DFT results

Calculations on SrNbN2 (R-3m) with r²SCAN yield a mean atomic volume of 13 Å³/atom.